First-principles data

CO2 [R-3c], at 4 GPa by r2SCAN+D3(BJ) -> lowest zone-center optical phonon frequency (negative if imaginary) 55.65 1/cm